{"compound": "HgCs2F4", "space_group": "I4/mmm", "system": "(001) facet, 21.4 Å film", "method": "r2SCAN", "IP [eV]": 5.23}
{"compound": "Ir5Cr", "space_group": "P4/mmm", "system": "(110) facet, 3.8 Å film", "method": "HSE06", "calculated energy gap [eV]": 0.00}
{"compound": "GaScO3", "space_group": "R-3", "method": "PBEsol", "mass density [g cm⁻³]": 5.016, "⟨dNN⟩ [Å]": 2.001, "a [Å]": 5.234, "c [Å]": 13.62, "mean interatomic distance between gallium and its 6 nearest neighbouring atoms [Å]": 1.996}
{"compound": "InAuMg", "space_group": "F-43m", "system": "tin at the indium position, 1 in 16", "method": "OFR2", "remark": "doubtful: it includes the strain energy of another functional's geometry", "substitution energy E_sub [eV]": -0.13}
{"compound": "Al2Ga2NP3", "space_group": "P3m1", "system": "(11-20) facet, 9.2 Å film", "method": "PBEsol+D3", "IP [eV]": 5.40}
{"compound": "HfTi4C5", "space_group": "I4/mmm", "method": "HSE06", "near-Fermi-level density of states (DOS, window half-width ≈ 0.4 eV) [states/eV per atom]": 0.102}
{"compound": "AlCoLa2O6", "space_group": "R-3", "system": "(11-20) facet, 8.0 Å film", "method": "r2SCAN+rVV10", "IP [eV]": 5.60}
{"compound": "Sc2YSb3", "system": "thin film exposing the (100) face, about 8 Å thick ({110} on the underlying cubic axes)", "method": "PBEsol", "near-Fermi-level density of states (DOS, window half-width ≈ 0.2 eV) [states/eV per atom]": 0.318}